C8H16N6NiO4 (P21/c, No. 14) | r²SCAN+rVV10 | N 2p electron count per atom (filled states) 3.8 | barycentre of the filled part of the N 2p band referenced to the valence band edge E_v -5.01 eV | H 1s electron count per atom (filled states) 0.6 | barycentre of the filled part of the H 1s band referenced to the valence band edge E_v -6.66 eV
ZrIrP (Pnma, No. 62) | DFT-r2SCAN | Zr 4d electron count per atom (filled states) 3.2 | centre of gravity of the occupied Zr 4d states with respect to the Fermi energy -3.24 eV | Ir 5d electron count per atom (filled states) 7.9 | centre of gravity of the occupied Ir 5d states with respect to the Fermi energy -3.72 eV | P 3p electron count per atom (filled states) 3.6 | centre of gravity of the occupied P 3p states with respect to the Fermi energy -5.59 eV
C16H16BFeP (P-1, No. 2) | r²SCAN+rVV10 | Fe 3d electron count per atom (filled states) 6.7 | barycentre of the filled part of the Fe 3d band referenced to the valence band edge E_v -0.76 eV | B 2p electron count per atom (filled states) 2.8 | barycentre of the filled part of the B 2p band referenced to the valence band edge E_v -2.78 eV | C 2p electron count per atom (filled states) 3.1 | barycentre of the filled part of the C 2p band referenced to the valence band edge E_v -5.64 eV
Tl2BaCdF6 (P21/c, No. 14) | DFT-r2SCAN | Tl 6s electron count per atom (filled states) 1.9 | barycentre of the filled part of the Tl 6s band referenced to the valence band edge E_v -2.10 eV | Tl 6p electron count per atom (filled states) 0.5 | barycentre of the filled part of the Tl 6p band referenced to the valence band edge E_v -2.36 eV | Ba 5p electron count per atom (filled states) 5.9 | barycentre of the filled part of the Ba 5p band referenced to the valence band edge E_v -9.86 eV
Y2Mn17C3 (R3, No. 146) | DFT-r2SCAN | Y 4d electron count per atom (filled states) 2.3 | centre of gravity of the occupied Y 4d states with respect to the Fermi energy -2.62 eV | Mn 3d electron count per atom (filled states) 5.7 | centre of gravity of the occupied Mn 3d states with respect to the Fermi energy -3.02 eV | C 2p electron count per atom (filled states) 3.5 | centre of gravity of the occupied C 2p states with respect to the Fermi energy -4.11 eV
Fe4ZnGa11 (P2/m, No. 10) | DFT-r2SCAN | Ga 4p electron count per atom (filled states) 2.1 | barycentre of the filled part of the Ga 4p band referenced to the valence band edge E_v -3.91 eV
CsBaPaO4 (I4mm, No. 107) | DFT-r2SCAN | Cs 5p electron count per atom (filled states) 5.9 | barycentre of the filled part of the Cs 5p band referenced to the valence band edge E_v -7.14 eV | Ba 5p electron count per atom (filled states) 5.9 | barycentre of the filled part of the Ba 5p band referenced to the valence band edge E_v -11.72 eV | Pa 6d electron count per atom (filled states) 1.7 | barycentre of the filled part of the Pa 6d band referenced to the valence band edge E_v -2.86 eV
Sc3Pd5In (P63/mcm, No. 193) | DFT-r2SCAN | Sc 3d electron count per atom (filled states) 1.7 | centre of gravity of the occupied Sc 3d states with respect to the Fermi energy -2.56 eV | Pd 4d electron count per atom (filled states) 9.3 | centre of gravity of the occupied Pd 4d states with respect to the Fermi energy -3.32 eV | In 5s electron count per atom (filled states) 1.1 | centre of gravity of the occupied In 5s states with respect to the Fermi energy -6.17 eV
UTiCl6 (C2/m) | r²SCAN+U+rVV10 | U 6d electron count per atom (filled states) 2.0 | U 5f electron count per atom (filled states) 2.9 | barycentre of the filled part of the U 5f band referenced to the valence band edge E_v -0.96 eV | Ti 3d electron count per atom (filled states) 2.5 | barycentre of the filled part of the Ti 3d band referenced to the valence band edge E_v -1.98 eV | Cl 3p electron count per atom (filled states) 5.4
Sr2AgBi (P4/mmm) | r²SCAN+rVV10 | Ag 4d electron count per atom (filled states) 9.9 | centre of gravity of the occupied Ag 4d states with respect to the Fermi energy -4.62 eV | Bi 6s electron count per atom (filled states) 1.9 | centre of gravity of the occupied Bi 6s states with respect to the Fermi energy -10.50 eV | Bi 6p electron count per atom (filled states) 4.7 | centre of gravity of the occupied Bi 6p states with respect to the Fermi energy -1.86 eV
Sr3GaN3 (R3m, No. 160) | DFT-r2SCAN | Ga 4s electron count per atom (filled states) 0.9 | barycentre of the filled part of the Ga 4s band referenced to the valence band edge E_v -6.80 eV | Ga 4p electron count per atom (filled states) 1.5 | barycentre of the filled part of the Ga 4p band referenced to the valence band edge E_v -3.92 eV | N 2p electron count per atom (filled states) 4.6 | barycentre of the filled part of the N 2p band referenced to the valence band edge E_v -0.93 eV
Lu2SnAt2 (R-3m, No. 166) | r²SCAN+rVV10 | Lu 5d electron count per atom (filled states) 1.9 | barycentre of the filled part of the Lu 5d band referenced to the valence band edge E_v -2.81 eV | Lu 4f electron count per atom (filled states) 14 | barycentre of the filled part of the Lu 4f band referenced to the valence band edge E_v -5.67 eV | Sn 5s electron count per atom (filled states) 1.3 | barycentre of the filled part of the Sn 5s band referenced to the valence band edge E_v -7.33 eV
CePaSi2O8 (I-4m2, No. 119) | DFT-r2SCAN | Pa 5f electron count per atom (filled states) 1.4 | barycentre of the filled part of the Pa 5f band referenced to the valence band edge E_v -4.59 eV | Si 3p electron count per atom (filled states) 0.8 | barycentre of the filled part of the Si 3p band referenced to the valence band edge E_v -7.00 eV | O 2p electron count per atom (filled states) 4.9 | barycentre of the filled part of the O 2p band referenced to the valence band edge E_v -5.37 eV
La5Ge6 (Cmmm) | DFT-r2SCAN | La 5d electron count per atom (filled states) 2.2 | centre of gravity of the occupied La 5d states with respect to the Fermi energy -1.95 eV | La 4f electron count per atom (filled states) 0.1 | centre of gravity of the occupied La 4f states with respect to the Fermi energy -1.58 eV | Ge 4s electron count per atom (filled states) 1.3 | centre of gravity of the occupied Ge 4s states with respect to the Fermi energy -8.56 eV
Sr2La3CuFe4O15 (R-3m, No. 166) | r²SCAN+U | Fe 3d electron count per atom (filled states) 5.6 | centre of gravity of the occupied Fe 3d states with respect to the Fermi energy -6.36 eV | O 2p electron count per atom (filled states) 5.0 | centre of gravity of the occupied O 2p states with respect to the Fermi energy -3.20 eV
C5H6N4O (P21) | r²SCAN+rVV10 | C 2p electron count per atom (filled states) 2.3 | barycentre of the filled part of the C 2p band referenced to the valence band edge E_v -5.72 eV | H 1s electron count per atom (filled states) 0.5 | barycentre of the filled part of the H 1s band referenced to the valence band edge E_v -6.93 eV | O 2p electron count per atom (filled states) 4.5 | barycentre of the filled part of the O 2p band referenced to the valence band edge E_v -4.58 eV
CsRbAgP (Ama2, No. 40) | r²SCAN+rVV10 | P 3p electron count per atom (filled states) 4.6 | barycentre of the filled part of the P 3p band referenced to the valence band edge E_v -1.14 eV
Rb2ThRe2N6 (C2/m, No. 12) | DFT-r2SCAN | Re 5d electron count per atom (filled states) 4.5 | barycentre of the filled part of the Re 5d band referenced to the valence band edge E_v -3.76 eV | N 2p electron count per atom (filled states) 4.0 | barycentre of the filled part of the N 2p band referenced to the valence band edge E_v -2.28 eV
Fr2RbInI6 (Fm-3m, No. 225) | r²SCAN+rVV10 | Rb 4p electron count per atom (filled states) 6.0 | barycentre of the filled part of the Rb 4p band referenced to the valence band edge E_v -9.85 eV | In 5s electron count per atom (filled states) 1.0 | barycentre of the filled part of the In 5s band referenced to the valence band edge E_v -5.60 eV | In 5p electron count per atom (filled states) 1.7 | I 5p electron count per atom (filled states) 5.5
Ti6Rh5Ga (Immm, No. 71) | DFT-r2SCAN | Ga 4p electron count per atom (filled states) 2.7 | centre of gravity of the occupied Ga 4p states with respect to the Fermi energy -3.12 eV
NiRu2Pt (Pmma, No. 51) | DFT-r2SCAN | Ni 3d electron count per atom (filled states) 8.8 | centre of gravity of the occupied Ni 3d states with respect to the Fermi energy -1.84 eV | Ru 4d electron count per atom (filled states) 7.1 | centre of gravity of the occupied Ru 4d states with respect to the Fermi energy -3.29 eV | Pt 5d electron count per atom (filled states) 8.9 | centre of gravity of the occupied Pt 5d states with respect to the Fermi energy -3.94 eV
AuHf4N2S (P-6m2, No. 187) | DFT-r2SCAN | Au 5d electron count per atom (filled states) 9.5 | centre of gravity of the occupied Au 5d states with respect to the Fermi energy -4.89 eV | Hf 5d electron count per atom (filled states) 2.7 | centre of gravity of the occupied Hf 5d states with respect to the Fermi energy -3.60 eV | N 2p electron count per atom (filled states) 4.1 | centre of gravity of the occupied N 2p states with respect to the Fermi energy -5.95 eV
Ni12Al3Sn (P4/mmm, No. 123) | DFT-r2SCAN | Ni 3d electron count per atom (filled states) 8.9 | centre of gravity of the occupied Ni 3d states with respect to the Fermi energy -2.00 eV | Al 3p electron count per atom (filled states) 2.4 | centre of gravity of the occupied Al 3p states with respect to the Fermi energy -4.33 eV | Sn 5s electron count per atom (filled states) 1.5 | centre of gravity of the occupied Sn 5s states with respect to the Fermi energy -8.57 eV
Y2AuGe (Amm2, No. 38) | DFT-r2SCAN | Ge 4p electron count per atom (filled states) 3.4 | centre of gravity of the occupied Ge 4p states with respect to the Fermi energy -2.23 eV
CeMgTcN3 (P21/m, No. 11) | DFT-r2SCAN | N 2p electron count per atom (filled states) 4.1 | barycentre of the filled part of the N 2p band referenced to the valence band edge E_v -3.63 eV
La3Ir2Cu4 (C2/m) | DFT-r2SCAN | La 5d electron count per atom (filled states) 2.2 | centre of gravity of the occupied La 5d states with respect to the Fermi energy -2.72 eV | La 4f electron count per atom (filled states) 0.2 | centre of gravity of the occupied La 4f states with respect to the Fermi energy -2.08 eV | Ir 5d electron count per atom (filled states) 8.2 | centre of gravity of the occupied Ir 5d states with respect to the Fermi energy -2.40 eV
PrCuSn (P63/mmc, No. 194) | DFT-r2SCAN | Pr 5d electron count per atom (filled states) 2.1 | centre of gravity of the occupied Pr 5d states with respect to the Fermi energy -2.23 eV | Cu 3d electron count per atom (filled states) 9.7 | centre of gravity of the occupied Cu 3d states with respect to the Fermi energy -3.07 eV | Sn 5s electron count per atom (filled states) 1.4 | centre of gravity of the occupied Sn 5s states with respect to the Fermi energy -7.69 eV
Rb4CuPu3O12 (P1) | r²SCAN+U | Rb 4p electron count per atom (filled states) 5.9 | barycentre of the filled part of the Rb 4p band referenced to the valence band edge E_v -9.37 eV | Cu 3d electron count per atom (filled states) 9.6 | barycentre of the filled part of the Cu 3d band referenced to the valence band edge E_v -0.67 eV | Pu 6d electron count per atom (filled states) 1.7 | barycentre of the filled part of the Pu 6d band referenced to the valence band edge E_v -3.69 eV
YSc3Mg4 (P4/mmm) | DFT-r2SCAN | Y 4d electron count per atom (filled states) 2.7 | centre of gravity of the occupied Y 4d states with respect to the Fermi energy -1.09 eV | Sc 3d electron count per atom (filled states) 2.0 | centre of gravity of the occupied Sc 3d states with respect to the Fermi energy -0.87 eV
Mg3RhGa3 (C2/m, No. 12) | DFT-r2SCAN | Rh 4d electron count per atom (filled states) 8.7 | centre of gravity of the occupied Rh 4d states with respect to the Fermi energy -2.55 eV | Ga 4s electron count per atom (filled states) 1.4 | centre of gravity of the occupied Ga 4s states with respect to the Fermi energy -6.44 eV | Ga 4p electron count per atom (filled states) 2.7 | centre of gravity of the occupied Ga 4p states with respect to the Fermi energy -2.97 eV
Rb3Bi2PuS6 (C2/m, No. 12) | r²SCAN+rVV10 | Rb 4p electron count per atom (filled states) 6.0 | barycentre of the filled part of the Rb 4p band referenced to the valence band edge E_v -11.47 eV | Bi 6s electron count per atom (filled states) 2.0 | barycentre of the filled part of the Bi 6s band referenced to the valence band edge E_v -10.48 eV | Bi 6p electron count per atom (filled states) 2.1 | Pu 6d electron count per atom (filled states) 2.0
C13H6Br2ClN2O3Re (P-1, No. 2) | r²SCAN+rVV10 | N 2p electron count per atom (filled states) 3.4 | barycentre of the filled part of the N 2p band referenced to the valence band edge E_v -5.35 eV | H 1s electron count per atom (filled states) 0.7 | barycentre of the filled part of the H 1s band referenced to the valence band edge E_v -6.41 eV | Br 4p electron count per atom (filled states) 5.0 | barycentre of the filled part of the Br 4p band referenced to the valence band edge E_v -2.68 eV